* Ti4AlAg3 (space group I4/mmm): RPA@r²SCAN TiAl–TiAg mixing energy (P4/mmm endmembers as reference) 1.364 meV per atom